r²SCAN+U predicts that Na2Ni2(SO4)3 in C2/c has a calculated Eg of 4.24 eV.

r²SCAN predicts that Cu3ScO6 in P2_1/c has a magnetic moment of 0.00 μB/atom.